Simulation summary

TASK on r²SCAN geometries run on cubic SrTiO3 (Pm-3m) doped with F on 4.17% of the O sites (2.1×10²¹ cm⁻³), periodically doped with neutral impurities, r2SCAN cell parameters from before doping, excluding SOC (remark: not checked against measurements; forms that distort the whole host were lower) finished: band velocity relative to the undoped band's (corrected for the array's band folding, at the Fermi surface) = 0.89, spectral weight kept by the unfolded band (at the Fermi surface) = 96 %, share of the band on F (at the Fermi surface) = 0.1 %, share of the band on the replaced atom before doping (at the Fermi surface) = 0.1 %
DFT (r2SCAN) run on GaAs (F-43m) at a substitutional P doping level of 6.9×10²⁰ cm⁻³ (As-site dopant fraction x = 3.12%), periodically doped with neutral impurities, r2SCAN cell parameters from before doping, excluding SOC (remark: not checked against measurements) finished: band velocity relative to the undoped band's (corrected for the array's band folding, conduction band, at the level that one electron per dopant would reach) = 0.99, spectral weight kept by the unfolded band (conduction band, at the level that one electron per dopant would reach) = 100 %, share of the band on P (conduction band, at the level that one electron per dopant would reach) = 1.6 %, share of the band on the replaced atom before doping (conduction band, at the level that one electron per dopant would reach) = 1.2 %
LAK on r²SCAN geometries run on CdTe (F-43m) at a substitutional Li doping level of 2.3×10²⁰ cm⁻³ (Cd-site dopant fraction x = 1.56%), non-SOC calculation, ordered array of charge-neutral dopants, undoped r2SCAN+rVV10 cell parameters (remark: not checked against measurements) finished: band velocity relative to the undoped band's (corrected for the array's band folding, at the Fermi surface) = 0.98, spectral weight kept by the unfolded band (at the Fermi surface) = 98 %, share of the band on Li (at the Fermi surface) = 0.2 %, share of the band on the replaced atom before doping (at the Fermi surface) = 0.3 %
HSE06 on r²SCAN geometries run on F-43m phase of InP with Tl-for-In substitution at 6.25% of the In positions (doping level 1.2×10²¹ cm⁻³), non-SOC calculation, ordered array of charge-neutral dopants, undoped r2SCAN+rVV10 cell parameters (remark: not checked against measurements) finished: band velocity relative to the undoped band's (corrected for the array's band folding, conduction band, at the level that one electron per dopant would reach) = 1.01, spectral weight kept by the unfolded band (conduction band, at the level that one electron per dopant would reach) = 80 %, share of the band on Tl (conduction band, at the level that one electron per dopant would reach) = 14 %, share of the band on the replaced atom before doping (conduction band, at the level that one electron per dopant would reach) = 3.5 %
TASK on r²SCAN+rVV10 geometries run on cadmium-doped γ-InSe, R3m, with Cd substituting for 3.12% of the In atoms (5.3×10²⁰ /cm³), no SOC, bulk layered, periodic neutral dopants at the undoped r2SCAN+rVV10 lattice constants, 3m site beside 3 Se and 1 In, lower half of the layer in z (remark: not checked against measurements; another form is close in energy, and other methods may prefer it) finished: band velocity relative to the undoped band's (corrected for the array's band folding, at the Fermi surface) = 0.98, spectral weight kept by the unfolded band (at the Fermi surface) = 84 %, share of the band on Cd (at the Fermi surface) = 4.0 %, share of the band on the replaced atom before doping (at the Fermi surface) = 0.9 %
LAK on r²SCAN geometries run on GaAlAs2 (P-4m2) with Se on 3.12% of the As sites (6.8×10²⁰ cm⁻³), ordered alloy, periodic array of neutral dopants, at the undoped r2SCAN lattice, no spin-orbit coupling (remark: not checked against measurements) finished: band velocity relative to the undoped band's (corrected for the array's band folding, at the Fermi surface) = 0.99, spectral weight kept by the unfolded band (at the Fermi surface) = 95 %, share of the band on Se (at the Fermi surface) = 2.8 %, share of the band on the replaced atom before doping (at the Fermi surface) = 1.1 %
DFT (r2SCAN) run on ZnSe (F-43m) at a substitutional Li doping level of 6.9×10²⁰ cm⁻³ (Zn-site dopant fraction x = 3.12%), periodically doped with neutral impurities, r2SCAN cell parameters from before doping, excluding SOC (remark: not checked against measurements) finished: band velocity relative to the undoped band's (corrected for the array's band folding, at the Fermi surface) = 0.97, spectral weight kept by the unfolded band (at the Fermi surface) = 97 %, share of the band on Li (at the Fermi surface) = 0.5 %, share of the band on the replaced atom before doping (at the Fermi surface) = 0.7 %
DFT (r2SCAN) run on crystalline InGaZnO4 (R3m) at a substitutional Pb doping level of 1.4×10²¹/cm³ (Zn-site fraction 11.1%), Ga and Zn ordered into separate layers, periodic impurities in the neutral charge state, lattice vectors from r2SCAN before doping, SOC off (remark: not checked against measurements) finished: band velocity relative to the undoped band's (corrected for the array's band folding, conduction band, at the level that one electron per dopant would reach) = 0.91, spectral weight kept by the unfolded band (conduction band, at the level that one electron per dopant would reach) = 82 %, share of the band on Pb (conduction band, at the level that one electron per dopant would reach) = 3.0 %, share of the band on the replaced atom before doping (conduction band, at the level that one electron per dopant would reach) = 0.8 %
DFT (r2SCAN) run on anatase TiO2 (I41/amd) with W on 6.25% of the Ti sites (1.8×10²¹ cm⁻³), periodic array of neutral dopants, at the undoped r2SCAN lattice, no spin-orbit coupling (remark: not checked against measurements; the band is ill-defined at some k-points) finished: band velocity relative to the undoped band's (corrected for the array's band folding, at the Fermi surface) = 0.99, spectral weight kept by the unfolded band (at the Fermi surface) = 88 %, share of the band on W (at the Fermi surface) = 5.3 %, share of the band on the replaced atom before doping (at the Fermi surface) = 6.0 %
DFT (r2SCAN) run on Si (Fd-3m) doped with 0.781 at.% substitutional O (3.9×10²⁰ cm⁻³), periodically repeated neutral impurities of C_2v symmetry, r2SCAN lattice of the pure host, spin-orbit coupling not included (remark: not checked against measurements) finished: band velocity relative to the undoped band's (corrected for the array's band folding, conduction band, at the level that one electron per dopant would reach) = 0.97, spectral weight kept by the unfolded band (conduction band, at the level that one electron per dopant would reach) = 92 %, share of the band on O (conduction band, at the level that one electron per dopant would reach) = 0.6 %, share of the band on the replaced atom before doping (conduction band, at the level that one electron per dopant would reach) = 0.8 %
TASK on r²SCAN geometries run on CdTe (F-43m) with N on 3.12% of the Te sites (4.5×10²⁰ cm⁻³), periodic array of neutral dopants, at the undoped r2SCAN+rVV10 lattice, no spin-orbit coupling (remark: not checked against measurements) finished: band velocity relative to the undoped band's (corrected for the array's band folding, at the Fermi surface) = 0.93, spectral weight kept by the unfolded band (at the Fermi surface) = 92 %, share of the band on N (at the Fermi surface) = 2.0 %, share of the band on the replaced atom before doping (at the Fermi surface) = 2.6 %
r²SCAN on r²SCAN+rVV10 geometries run on hexagonal 2H-WSe2 (P63/mmc) with Se sites 1% occupied by O (3.2×10²⁰ dopants/cm³), neutral dopants periodically arranged in the layered bulk, cell fixed to the undoped r2SCAN+rVV10 one, spin-orbit interaction omitted (remark: not checked against measurements) finished: band velocity relative to the undoped band's (corrected for the array's band folding, conduction band, at the level that one electron per dopant would reach) = 0.97, spectral weight kept by the unfolded band (conduction band, at the level that one electron per dopant would reach) = 98 %, share of the band on O (conduction band, at the level that one electron per dopant would reach) = 0.2 %, share of the band on the replaced atom before doping (conduction band, at the level that one electron per dopant would reach) = 0.3 %
HSE06 on r²SCAN geometries run on α-Ga2O3 (R-3c) with Sb on 6.25% of the Ga sites (2.6×10²¹ cm⁻³), periodic array of neutral dopants, at the undoped r2SCAN lattice, no spin-orbit coupling (remark: not checked against measurements) finished: band velocity relative to the undoped band's (corrected for the array's band folding, conduction band, at the level that one electron per dopant would reach) = 0.86, spectral weight kept by the unfolded band (conduction band, at the level that one electron per dopant would reach) = 67 %, share of the band on Sb (conduction band, at the level that one electron per dopant would reach) = 14 %, share of the band on the replaced atom before doping (conduction band, at the level that one electron per dopant would reach) = 3.2 %
HSE06 on r²SCAN geometries run on Zn2SnO4 (P4122) doped with 1.5×10^21 cm^-3 Hf on Zn sites (6.25% substitution), uncharged dopants in a regular array, each next to 6 oxygen atoms, r2SCAN lattice as before doping, point symmetry 2 at the dopant, SOC ignored (remark: not checked against measurements; another form is close in energy, and other methods may prefer it) finished: band velocity relative to the undoped band's (corrected for the array's band folding, at the Fermi surface) = 0.98, spectral weight kept by the unfolded band (at the Fermi surface) = 96 %, share of the band on Hf (at the Fermi surface) = 1.6 %, share of the band on the replaced atom before doping (at the Fermi surface) = 0.8 %